Computed values

Calculations on the reaction C3H9OSi* + H2O → C3H10OSi + OH* at a full inhibitor layer of (dimethylamino)trimethylsilane (bound by SiMe3(NMe2) + H* → SiC3H9* + C2H7N; 3.0 per nm²) on hydroxylated monoclinic ZrO2(-111) with 4.5 bridging OH nm⁻² (1.33 nm² periodic slab model) with r²SCAN+rVV10 yield a Bader charge of the reacting Zr atom at the transition state of 2.68 e and a Bader charge of the reacting H atom at the transition state of 0.62 e.

With r²SCAN+rVV10, we obtain for the reaction O-Zr(NMe2)3* → O-Zr(NMe2)(NMeCH2)* + HNMe2 (hydrogen transfer between ligands; following O-H* + Zr(NMe2)4 → O-Zr(NMe2)3* + HNMe2; the grafted Zr is bonded to one O and one OH of the surface) on hydroxylated α-cristobalite SiO2(101) with 4.9 single silanols per nm² (1.63 nm² simulation cell) a Bader charge of the reacting Zr atom at the transition state of 2.45 e, a Bader charge of the reacting C atom at the transition state of -0.03 e, a Bader charge of the reacting H atom at the transition state of 0.32 e and a Bader charge of the reacting N atom at the transition state of -1.23 e.

With r²SCAN+rVV10, we obtain for the ligand transfer F* + SiCl4 → Cl* + SiFCl3, which hands Cl to a top Zr atom (originally bonded to 6 F) on β-ZrF4(-111) slab (in-plane supercell area: 1.80 nm2) a Bader charge of the reacting Zr atom at the transition state of 2.85 e, a Bader charge of the reacting F atom at the transition state of -0.84 e, a Bader charge of the reacting Si atom at the transition state of 3.04 e and a Bader charge of the reacting Cl atom at the transition state of -0.64 e.

Calculations on the reaction Zr(NMe2)4 → Zr(NMe2)3* + NMe2* (Zr(NMe2)4 = tetrakis(dimethylamido)zirconium) at a full inhibitor layer of acetylacetone (enol) (bound by Hacac → C5H7O2* + ½ H2; 2.7 per nm²), less one molecule per cell, on clean (111) surface of copper (1.48 nm² periodic slab model) with r²SCAN+rVV10 (remark: the inhibitors move aside, over an unknown barrier) yield a Bader charge of the reacting Zr atom at the transition state of 2.23 e and a Bader charge of the reacting N atom at the transition state of -1.15 e.